a supported Rh_5 cluster on θ-TaN(0001) terminated by a complete NH layer at the next N positions (lowest-lying isomer found, unreacted with the support) was studied in RPBE (remark: the same calculation in r2SCAN+rVV10 missed its lab check; rests on an intact structure that is metastable against reacting with the surface; an idealized termination), where its formation energy per metal atom (reference: bulk metal) equals 2.25 eV and its Eb = (E_slab + n E_atom − E_cluster/slab)/n equals 2.74 eV.